Task: estimate the LAK on r2SCAN geometries result for crystalline germanium (Fd-3m) doped to 1.4×10²¹ cm⁻³ with substitutional arsenic (3.12 atomic percent) (regularly spaced neutral dopants, constrained to the pristine r2SCAN cell, no SO coupling, CBM assigned to the L point) (remark: the same calculation in HSE06 missed its lab check).
Answer: calculated energy gap change of the dopant-free host with an equal number of excess electrons in a homogeneous neutralizing background -0.013 eV

Task: estimate the B2GP-PLYP-D3(BJ)//ωB97X-D3(BJ) result for the gas-phase dissociative ionization e⁻ + BiPh2 → BiPh + Ph⁺ + 2 e⁻ (remark: not checked against measurements).
Answer: 0 K thermochemical limit for the reaction 10.48 eV

Q: What does HSE06 hybrid DFT give for Si-site Sb in α-quartz SiO₂ (charge 0, spin 1/2, about C1 symmetry, nucleus: O with 2 Si at 1.62 to 1.63 Å, 3.32 Å from the atom with the most spin)?
A: The smallest-magnitude principal value of the ¹⁷O hyperfine tensor is -9.23 MHz, the intermediate-magnitude principal value of the ¹⁷O hyperfine tensor is -9.29 MHz, the largest-magnitude principal value of the ¹⁷O hyperfine tensor is -13.7 MHz and the core-polarization contribution to the ¹⁷O isotropic hyperfine coupling constant is 0.86 MHz.

Task: estimate the a collision-limit estimate on ωB97M(2)//PBE0-D3(BJ) result for the gas-phase reaction YH3 → YH2 + H (remark: not checked against measurements).
Answer: log₁₀ of the upper-bound high-pressure-limit rate coefficient in s⁻¹ at 200 °C -16.4, log₁₀ of the upper-bound high-pressure-limit rate coefficient in s⁻¹ at 300 °C -10.7 and log₁₀ of the upper-bound high-pressure-limit rate coefficient in s⁻¹ at 400 °C -6.8

Q: What does transition-state theory on rev-vdW-DF2//r2SCAN+rVV10 give for the reaction O-H* + Al(OiPr)3 → O-Al(OiPr)2* + iPrOH (first ligand exchange) on hydroxylated α-Al₂O₃(0001) with 15.3 bridging OH/nm² (1.37 nm² supercell) (remark: r2SCAN+rVV10 missed its lab check on barriers; the products lie above the transition state)?
A: The log10 k (s⁻¹) for barrier crossing from the adsorbed state, 100 °C is 10.4, the log10 k (s⁻¹) for barrier crossing from the adsorbed state, 200 °C is 10.9, the log10 k (s⁻¹) for barrier crossing from the adsorbed state, 300 °C is 11.2 and the log10 k (s⁻¹) for barrier crossing from the adsorbed state, 400 °C is 11.5.

Task: estimate the r2SCAN-D4//ωB97X-D3(BJ) result for dissociative ionization of gaseous Hf(GeH₃)Cl₃ to HfCl₃⁺ + GeH₃ + 2e⁻ by electron impact (remark: not checked against measurements).
Answer: 0 K thermochemical limit for the reaction 10.33 eV

Task: estimate the r2SCAN+rVV10//rev-vdW-DF2 result for the reaction RuO4* → RuO3* + O* on Al-terminated RuAl(100) precovered with 2.8 CH3 per nm² (supercell area of 1.07 nm²) (remark: the same calculation in rev-vdW-DF2 missed its lab check on clean surfaces' barriers; the surface itself rearranges; the barrier may be too high, as the path starts above the reactants' lowest state).
Answer: activation energy (Ea) relative to the adsorbed reactant state 1.09 eV

Q: What does ωB97M-V//ωB97X-D3(BJ) give for the gas-phase dissociative ionization e⁻ + Ga(NEt2)2 → Ga(NEt2) + NEt2⁺ (rearranged) + 2 e⁻ (remark: not checked against measurements)?
A: The 0 K thermochemical limit for the reaction is 6.04 eV.

Q: What does r2SCAN meta-GGA give for S bound to the Si vacancy in RuSi in Pm-3m (8 Ru and 5 Si around S, counting Si vacancy formation relative to pure Si, S supplied by H₂S with loss of H₂) (remark: not checked against measurements)?
A: The E_sol (no ZPE) is 2.85 eV and the zero-point-corrected energy of solution ΔE_sol is 2.75 eV.

Q: What does r2SCAN with semicore states give for a Ga atom (bonded to 4 O at 1.83 to 1.87 Å) (the 2nd highest in coupling of 4 such) in amorphous In-Ga-Zn oxide (In:Ga:Zn = 1:4:1) (defect-free, quenched sample 1) (remark: such values missed their lab check; a learned potential made the glass)?
A: The C_Q (e²qQ/h) of ⁷¹Ga is 9.3 MHz.

Task: estimate the HISS result for O interstitial in amorphous In-Ga-Zn-O (In:Ga:Zn = 1:3:6) (at a site where it rests at charge 0 as a peroxide ion, with O bonded to Zn at 2.04 Å, In at 2.27 Å, Zn at 2.34 Å, and O bonded to Zn at 1.99 Å, Zn at 2.12 Å) (remark: a learned potential made the glass; not checked against measurements, and a related check on crystals missed; a single hole may be bound too weakly; one site in one model).
Answer: effective correlation energy U -0.60 eV

Q: What does DFT (PBEsol) give for rutile TiO2 with 1 Ge for Ti in 8 formula units ((110) film clamped to the lattice of RuO2, space group Cm) (remark: not checked against measurements; for one orientation of the dopants)?
A: The strain energy referenced to the fully relaxed, stress-free cell is 89.0 meV per formula unit, the mean of the two in-plane principal stresses (tension taken as positive) is 6.3 GPa, the εin-plane imposed through the basal lattice constant (tensile strain positive) is -2.40 % and the film in-plane strain set through cell parameter c (positive in tension) is 5.36 %.

Q: What does scalar-relativistic Hartree-Fock give for an isolated pair of neutral Zn and Rh atoms (lowest electronic state found, relative to the separate atoms) (remark: not checked against measurements)?
A: The V(r = 0.3 Å) is 8515.1 eV, the V(r = 0.35 Å) is 5717.5 eV, the V(r = 0.4 Å) is 3959.8 eV, the V(r = 0.45 Å) is 2849.4 eV, the V(r = 0.5 Å) is 2079.8 eV and the V(r = 0.6 Å) is 1081.4 eV.

Q: What does RPBE//rev-vdW-DF2 give for HMe-amd adsorbed on Si-terminated MnP-type RhSi(011) (axes b < a < c) (HMe-amd: N,N'-dimethylacetamidine) (remark: the same calculation in rev-vdW-DF2 missed its lab check)?
A: The adsorbate binding energy (negative = attractive) is -1.05 eV and the formation energy referenced to gas-phase CH₄, NH₃ and H₂ is 4.27 eV.

Q: What does HSE06 on r2SCAN geometries give for R3m InGaZnO₄ with 25% of the In atoms replaced by Zr (3.1×10²¹ cm⁻³) (host crystal with unmixed Ga and Zn layers at its undoped r2SCAN lattice constants, regularly spaced neutral dopants, without spin-orbit effects) (remark: not checked against measurements)?
A: The Fermi velocity relative to that of the undoped band, corrected for supercell zone folding is 0.95, the band-unfolding weight on the Fermi surface is 87 %, the fraction of the band's weight on zirconium at the Fermi surface is 5.5 % and the projection of the pristine host band onto the atom the dopant replaces, at the Fermi surface is 5.7 %.

Q: What does r2SCAN meta-GGA give for an O vacancy near the interface of SiO2 on Si(001) under 1.5% biaxial tension (d = 2.7 Å from interface 1 into a-SiO₂, local coordination 2 × Si) (remark: one site in one model; one charge is only metastable; the same calculation in HSE06 missed its lab check)?
A: The trap energy ET − EV for the +1/0 transition, referenced to the Si valence band is -2.84 eV.